Computed values

Hartree-Fock predicts that a Cd dopant on a Li site (Cd_{Li}) in alpha-lithium magnesium nitride [F-43m] (1 in 16) (remark: doubtful) has a total spin magnetic moment of the cell of 0.000 μ_B and a maximum site-projected spin moment of 0.000 μ_B.
r²SCAN gives a neutral Sb interstitial (Sb_{i}) in BaIrSbO6 [P312] (27-atom cell) a total spin magnetic moment of the cell of 1 μ_B and a maximum site-projected spin moment of 0.283 μ_B.
r2SCAN+D3(BJ)-ATM predicts that a neutral Hg vacancy defect (Vac_{Hg}) (site 2 of 2) in Hg2Zn4S5Se [P3m1] (36-atom cell) (remark: doubtful: the moment doesn't fit the electron count, so bands are partly filled on this k-mesh) has a total spin magnetic moment of the cell of 0.723 μ_B and a maximum site-projected spin moment of 0.113 μ_B.
GGA-PBEsol predicts that a Sb dopant on a Te site (Sb_{Te}) (site 3 of 3) in Cd4ZnSe2Te3 [C2] (1 in 9) (remark: doubtful) has a total spin magnetic moment of the cell of 0.199 μ_B and a maximum site-projected spin moment of 0.032 μ_B.
rVV10 gives a Sb dopant on a Se site (Sb_{Se}) (site 4 of 5) in Sn4Ge4S3Se5 [Pm] (1 in 10) (remark: doubtful) a total spin magnetic moment of the cell of 0.317 μ_B and a maximum site-projected spin moment of 0.053 μ_B.
vdW-DF2 gives a Tl dopant on a Si site (Tl_{Si}) (site 3 of 3) in orthorhombic barium disilicide [Pnma] (1 in 16) (remark: doubtful: the moment doesn't fit the electron count, so bands are partly filled on this k-mesh) a total spin magnetic moment of the cell of 0.833 μ_B and a maximum site-projected spin moment of 0.227 μ_B.
r²SCAN gives a Na dopant on a Zn site (Na_{Zn}) (site 2 of 8) in ZnS (zinc sulfide) [P3m1] (1 in 24) (remark: doubtful) a total spin magnetic moment of the cell of 0.130 μ_B and a maximum site-projected spin moment of 0.026 μ_B.
r2SCAN+D3(BJ) gives a neutral Se vacancy defect (Vac_{Se}) (site 1 of 4) in CdZn4Se4Te [Cm] (30-atom cell) a total spin magnetic moment of the cell of 0.000 μ_B and a maximum site-projected spin moment of 0.000 μ_B.
BLYP gives a neutral O vacancy defect (Vac_{O}) in CdFe2O4 (cadmium ferrite) [I4_1/amd] (28-atom cell) (remark: doubtful) a total spin magnetic moment of the cell of 0.203 μ_B and a maximum site-projected spin moment of 3.836 μ_B.
r²SCAN predicts that Bi substituting for Te (site 1 of 2) in BaIn2Te4 [Cccm] (1 in 16) has a total spin magnetic moment of the cell of 1 μ_B and a maximum site-projected spin moment of 0.399 μ_B.
GGA-PBEsol gives Si substituting for As in CsAsH [C2/m] (1 in 12) a total spin magnetic moment of the cell of 1 μ_B and a maximum site-projected spin moment of 0.056 μ_B.
DFT-LDA predicts that S substituting for Cl (site 3 of 3) in ReCl3 [R-3m] (1 in 18) has a total spin magnetic moment of the cell of 1 μ_B and a maximum site-projected spin moment of 0.240 μ_B.
r2SCAN+D3(BJ) predicts that a Te dopant on a Cl site (Te_{Cl}) (site 2 of 3) in Cs5Nb2S4Cl9 [Immm] (1 in 18) has a total spin magnetic moment of the cell of 1 μ_B and a maximum site-projected spin moment of 0.348 μ_B.
WC predicts that Cr substituting for Sn in Sr2SnO4 [P42/ncm] (1 in 4) has a total spin magnetic moment of the cell of 2 μ_B and a maximum site-projected spin moment of 1.906 μ_B.
HSE12 gives a neutral Bi-on-Mn antisite defect (Bi_{Mn}) in Mn2BiTe [P-6m2] (32-atom cell) a total spin magnetic moment of the cell of 62.5 μ_B and a maximum site-projected spin moment of 4.452 μ_B.
GGA-PBEsol gives a neutral Cl interstitial (Cl_{i}) in KLiPdCl6 [P312] (27-atom cell) a total spin magnetic moment of the cell of 1 μ_B and a maximum site-projected spin moment of 0.185 μ_B.